HfZrO4 (P21), C on Hf's site, an ordered alloy | DFT-HSE06 (remark: this charge state isn't settled) | distance from the C atom to its nearest neighbour, O (charge +4): 1.26 Å | displacement of the C atom from the lattice site (charge +4): 1.31 Å
O4 Sn1 Zn2 (P4<sub>1</sub>22), C substitutional on Sn (C<sub>Sn</sub>) | DFT-r2SCAN (remark: this charge state isn't settled) | distance from the C atom to its nearest neighbour, O (charge +4): 1.28 Å | displacement of the C atom from the lattice site (charge +4): 1.30 Å | distance from the C atom to its nearest neighbour, O (charge +2): 1.28 Å | displacement of the C atom from the lattice site (charge +2): 1.14 Å | distance from the C atom to its nearest neighbour, O (charge +1): 1.28 Å | displacement of the C atom from the lattice site (charge +1): 1.18 Å